Simulation summary

| Crystal | Space group | Functional | Highest phonon frequency ω_max [cm-1] | Highest zone-centre LO frequency [cm-1] | Mean vibrational frequency [cm-1] | Debye temperature θ_D from the average phonon frequency [K] | Widest gap in the phonon density of states [cm-1] | Zero-point energy correction [meV per atom] |
|---|---|---|---|---|---|---|---|---|
| CoSn(BO3)2 | R-3 | r2SCAN+U | 1383 | 1383 | 541 | 1037 | 280 | 100.6 |
| hexagonal Ho(OH)3 | - | r2SCAN | 3803 | 3803 | 886 | 1700 | 2935 | 164.8 |